DFT results

* zinc blende aluminum antimonide, interstitial Mg atom, defect charge of +2: DFT (r2SCAN) separation between the magnesium atom and each of its 4 nearest aluminum atoms 2.85 Å, k_stretch(Mg–Al) for the 4 nearest Al atoms 2.3 eV/Å², separation between the magnesium atom and each of its 6 nearest antimony atoms 3.09 Å, k_stretch(Mg–Sb) for the 6 nearest Sb atoms 1.0 eV/Å²
* In2O3 with an amorphous structure, reaction In-O + NH3 → In-NH2 + H-O of one molecule with one In-O bond, single 2.21 Å bond chosen for low ETS, 5 O around the attacked In and 4 In around the leaving O, whose other bonds make 86°, 94° and 146° with this one: r2SCAN+rVV10 (remark: not checked against measurements; a learned potential made the glass; other bonds change too; the search is unsure in glasses with a metal; counted from a lower form of the glass) pre-reactive complex energy relative to the separated reactants (free molecule and empty glass) 0.39 eV
* a-InGaO (In:Ga = 1:5), O atom (neighbours Ga at 1.83 Å (which has 4 O), Ga at 1.88 Å (4 O), Ga at 1.92 Å (4 O); 2.42 Å from the defect) at an O vacancy (charge +2; the missing O was bonded to 3 Ga; nearest metals Ga at 2.2 Å, Ga at 2.6 Å, Ga at 2.9 Å, Ga at 3.1 Å and Ga at 3.1 Å): DFT (r2SCAN) (remark: not checked against measurements; a learned potential made the glass; without the cell's charged background, about 0.2 eV higher per unit of positive charge; with the core hole its sign may differ) O 1s XPS binding energy shift (initial-state approximation) referenced to the mean of all O sites in the defect-free film 1.21 eV, initial-state ΔBE(O 1s) vs. the same atom without the defect 0.89 eV
* anatase (titanium dioxide), complex of a substitutional N impurity at the O site and a substitutional N impurity at the O site, defect charge +4, C2 point symmetry: RPBE at r2SCAN's lattice length of the defect's N-N bond 1.120 Å